formula; space group; system; functional; remark; defect formation energy [eV]
HfPd9Sn2; P4/mmm; neutral vacant Pd site (site 1 of 4), 24-atom supercell, elemental reference states; MACE-MPA-0 (machine-learned potential); -; 2.37
WTi7Si5Ge3; Pm; neutral vacant Si site (site 2 of 5), 32-atom supercell, elemental reference states; PBEsol; -; 2.21
HfCo2; Fd-3m; neutral vacant Co site, Hf-rich limit, 24-atom supercell; SevenNet-l3i5 (machine-learned potential); doubtful: the cells may differ in a second way, such as a distortion that only some of them made, so their differences needn't come from the stated change; 1.40
cobalt phosphosulfide (CoPS); Pmn2_1; neutral vacant P site, 24-atom supercell, elemental reference states; r²SCAN+rVV10; -; 3.48
CsRbAgSb; P2_1/m; neutral vacant Sb site, 32-atom supercell, elemental reference states; PBEsol; -; 2.72
Ti4GeC2P; P-6m2; neutral vacant Ti site (site 2 of 2), 32-atom supercell, elemental reference states; PBEsol; -; 5.40
Ni6AgS8; R-3; neutral vacant S site (next to 4 Ni), 30-atom supercell, elemental reference states; HSE06; doubtful: it includes the strain energy of another functional's geometry; 0.53
Y2PtZn5; P2_1/m; neutral Zn-on-Pt antisite defect, 32-atom supercell, elemental reference states; SOGGA11; doubtful: it includes the strain energy of another functional's geometry; 1.40
SrGa2Al6; P4/mmm; neutral Ga vacancy, 36-atom cell, from the pure elements; WC; doubtful: it includes the strain energy of another functional's geometry; 0.86
Y3O; P6_322; neutral C in an interstitial position, Y-rich limit, 24-atom supercell; MACE-MPA-0 (machine-learned potential); -; -0.91
Pt4Cu2Al9; P-1; neutral Cu-on-Pt antisite defect (next to 8 Al, 1 Cu and 2 Pt), 30-atom supercell, elemental reference states; vdW-DF-cx; doubtful: it includes the strain energy of another functional's geometry; 1.95
Hg2Zn3S4Se; I-4m2; neutral Se-on-Hg antisite defect, 30-atom supercell, elemental reference states; SOGGA11; doubtful: it includes the strain energy of another functional's geometry; 2.36
MgTa3Fe8; Cm; neutral O interstitial, 36-atom cell, from the pure elements; r2SCAN; -; -1.37
Mg2Cd4SeTe5; Pmm2; neutral Te vacancy (site 4 of 5), 24-atom cell, from the pure elements; vdW-DF3-opt1; doubtful: it includes the strain energy of another functional's geometry; 2.66
Hf5Pt3; I4/mcm; neutral vacant Hf site (4-fold site), Hf-rich limit, 32-atom supercell; r2SCAN; -; 1.51
Ba2Au3InGa4; P-4m2; neutral Ga-on-Au antisite (4-fold site), 30-atom cell, from the pure elements; PBEsol; -; 0.16